molybdenum phosphide in No. 194, neutral Mo-site vacancy, biaxially strained by +1% in the (0001) plane, supercell of 36 atoms, phosphorus-rich
functional: PBEsol
E<sub>f</sub>: 0.51 eV

CoIr<sub>2</sub>Pt in No. 160, neutral Co antisite on the Pt site, 36-atom supercell, elemental reference states
functional: PBEsol
E<sub>f</sub>: -0.05 eV

V3Mo5N8 in P2/m, neutral V-on-Mo antisite (site 1 of 4), 32-atom cell, from the pure elements
functional: MS-PBEl
remark: doubtful: it includes the strain energy of another functional's geometry
E<sub>f</sub>: -1.67 eV

Br<sub>3</sub>Cu<sub>2</sub>HgI in No. 1, neutral Br antisite on the I site, 35-atom supercell, elemental reference states
functional: r2SCAN+SOC
remark: doubtful: it includes the strain energy of another functional's geometry
E<sub>f</sub>: -0.18 eV

Be2Ru in P63/mmc, neutral Be vacancy (site 2 of 2), 36-atom cell, Be-rich
functional: PET-OMat-S (machine-learned potential)
E<sub>f</sub>: 1.98 eV

MgSe<sub>7</sub>Zn<sub>6</sub> in No. 160, neutral Se-site vacancy (site 2 of 7), 42-atom supercell, elemental reference states
functional: PBEsol+D3(BJ)
remark: doubtful: it includes the strain energy of another functional's geometry
E<sub>f</sub>: 3.81 eV

RhAg7 in Fm-3m, neutral Ag vacancy (next to 12 Ag), 32-atom cell, Ag-rich
functional: SevenNet-l3i5 (machine-learned potential)
E<sub>f</sub>: 0.65 eV

Ca<sub>3</sub>Y in No. 129, neutral Ca-site vacancy (site 2 of 3), in the calcium-rich limit, using a cell of 32 atoms
functional: r2SCAN+SOC
remark: doubtful: it includes the strain energy of another functional's geometry
E<sub>f</sub>: 1.48 eV

Ba4BiP in P4/mmm, neutral Ba vacancy, 24-atom cell, from the pure elements
functional: r2SCAN+rVV10
E<sub>f</sub>: 0.97 eV

AgCl<sub>6</sub>Cs<sub>2</sub>Lu in No. 225, neutral Ag-site vacancy, 40-atom supercell, elemental reference states
functional: MACE-MPA-0 (machine-learned potential)
E<sub>f</sub>: 0.18 eV

B<sub>2</sub>CCaPt<sub>2</sub> in No. 139, neutral Pt antisite on the B site, 30-atom supercell, elemental reference states
functional: PBEsol
E<sub>f</sub>: 3.07 eV

GeMg<sub>2</sub>SiSr<sub>2</sub> in No. 99, neutral Mg-site vacancy, 24-atom supercell, elemental reference states
functional: PBEsol
E<sub>f</sub>: 1.89 eV

In<sub>8</sub>Mg<sub>2</sub>Ni in No. 123, neutral C interstitial, 33-atom supercell, elemental reference states
functional: r2SCAN+rVV10
remark: doubtful: it includes the strain energy of another functional's geometry
E<sub>f</sub>: 2.51 eV

GaAl4B3P8 in Cm, neutral Ga interstitial, 32-atom cell, from the pure elements
functional: r2SCAN+rVV10
E<sub>f</sub>: 3.32 eV

ordered HfSe<sub>1.5</sub>Te<sub>0.5</sub> in No. 156, neutral Hf-site vacancy (site 3 of 4), 36-atom supercell, elemental reference states
functional: rVV10
remark: doubtful
E<sub>f</sub>: 3.95 eV

CoRhTaZn in No. 216, neutral Zn-site vacancy, 32-atom supercell, elemental reference states
functional: r2SCAN+rVV10
E<sub>f</sub>: 2.61 eV